First-principles data

ordered Zr0.25Ti0.75Ni2 [#71] | DFT (PBEsol) | near-Fermi-level density of states (DOS, window half-width ≈ 0.4 eV) 0.903 states/eV per atom
hafnium niobium selenide (HfNb2Se6), Ta replacing Nb in a sheet, sublattice concentration 1/6 | WC (remark: doubtful: the cells may differ in a second way, such as a distortion that only some of them made, so their differences needn't come from the stated change) | near-Fermi-level density of states (DOS, window half-width ≈ 0.4 eV) 0.361 states/eV per atom
(110) intermetallic ScHfZn2 surface [#123], 9.2-Å-thick slab | hybrid DFT (HSE06) | vacuum work function 3.93 eV
intermetallic BaCd, thin film exposing the (110) face, approximately 9 Å thick, with Y on the outermost Ba sites | optPBE-vdW | near-Fermi-level density of states (DOS, window half-width ≈ 0.2 eV) 1.172 states/eV per atom